Computed values

[DFT-LDA] WIr intermetallic, thin film exposing the (100) face, ≈11 Å thick, Ir → Ru substitution at the outermost Ir sites: density of states within about 0.2 eV of the Fermi level = 0.833 states/eV per atom
[WC] rock-salt ZrC (Fm-3m), (001) surface, 14.0 Å film: density of states within about 0.2 eV of the Fermi level = 0.166 states/eV per atom
[DFT (PBEsol)] Ta2BP, thin film exposing the (11-20) face, ≈8-Å-thick layer with the outermost B substituted by Al, indices in the ordered crystal's lattice basis: density of states within about 0.2 eV of the Fermi level = 0.625 states/eV per atom
[DFT-LDA] Ni2Ge (dinickel germanide) (P6_3/mmc, hexagonal): density of states within about 0.2 eV of the Fermi level = 0.598 states/eV per atom
[DFT (PBE)] PtNiGe2 (Pmc21), (010) surface, 12.1 Å film: density of states within about 0.2 eV of the Fermi level = 0.526 states/eV per atom
[r2SCAN meta-GGA] ordered NiSe0.5Te0.5 (P4mm, tetragonal), two-dimensional structure, layer count 3: density of states within about 0.2 eV of the Fermi level = 0.997 states/eV per atom
[DFT-LDA] AuCuSb2 (gold copper antimonide) (P-3m1, trigonal), (10-10) slab, slab thickness = 11.1 Å (remark: doubtful): density of states within about 0.2 eV of the Fermi level = 0.328 states/eV per atom
[WC] HfC (hafnium monocarbide), thin film exposing the (001) face, around 12 Å in thickness: density of states within about 0.2 eV of the Fermi level = 0.146 states/eV per atom
[DFT (PBE)] HfTiVN3 (hafnium titanium vanadium nitride) (Imm2, orthorhombic), (010) slab, slab thickness = 8.7 Å: density of states within about 0.2 eV of the Fermi level = 0.579 states/eV per atom, spin polarisation near the Fermi level = 11.13 %
[DFT (PBE)] Fe2PtNi9 intermetallic (P-3m1, trigonal), (0001) slab, slab thickness = 18.6 Å: density of states within about 0.2 eV of the Fermi level = 1.125 states/eV per atom, spin polarisation near the Fermi level = -64.30 %, largest spin moment on one atom = 3.083 μB
[RPBE] CoFe intermetallic, thin film exposing the (110) face, ≈8 Å thick, Fe → Ti substitution at the outermost Fe sites (remark: doubtful): density of states within about 0.2 eV of the Fermi level = 0.650 states/eV per atom, spin polarisation near the Fermi level = -15.93 %, largest spin moment on one atom = 2.747 μB
[DFT-LDA] TiNiSi2 (titanium nickel silicide) (Pmn2_1, orthorhombic): density of states within about 0.2 eV of the Fermi level = 0.372 states/eV per atom